{"compound": "CaLuTe2", "space_group": "R-3m", "method": "r2SCAN", "line resistivity at 8 nm linewidth and 300 K (square cross-section, r2SCAN) [μΩ·cm]": 49.7}
{"compound": "Ba2GeC3H2", "space_group": "R-3m", "method": "r2SCAN", "line resistivity at 8 nm linewidth and 300 K (square cross-section, r2SCAN) [μΩ·cm]": 47.3}
{"compound": "PdCuBe3Al", "space_group": "R3m", "method": "r2SCAN", "line resistivity at 8 nm linewidth and 300 K (square cross-section, r2SCAN) [μΩ·cm]": 49.1}
{"compound": "MgNi2Si2", "space_group": "I4/mmm", "method": "r2SCAN", "line resistivity at 8 nm linewidth and 300 K (square cross-section, r2SCAN) [μΩ·cm]": 25.8}
{"compound": "Sc3SiS2", "space_group": "Immm", "method": "r2SCAN", "line resistivity at 8 nm linewidth and 300 K (square cross-section, r2SCAN) [μΩ·cm]": 27.8}
{"compound": "MgIn", "space_group": "P4/mmm", "method": "r2SCAN", "line resistivity at 8 nm linewidth and 300 K (square cross-section, r2SCAN) [μΩ·cm]": 11.0}
{"compound": "LuNbB4", "space_group": "P6/mmm", "method": "r2SCAN", "line resistivity at 8 nm linewidth and 300 K (square cross-section, r2SCAN) [μΩ·cm]": 23.2}
{"compound": "SrCu", "space_group": "Cmcm", "method": "r2SCAN", "line resistivity at 8 nm linewidth and 300 K (square cross-section, r2SCAN) [μΩ·cm]": 17.8}